First-principles data

Calculations on Nb2O5 (Pmm2) (+1% biaxial strain in the (010) plane, other dimensions held) with SevenNet-0 (machine-learned potential) (remark: doubtful) yield a strain energy of 4.102 meV/atom and an average in-plane stress (σ$_{xx}$ + σ$_{yy}$)/2 (tensile > 0) of 5.001 GPa.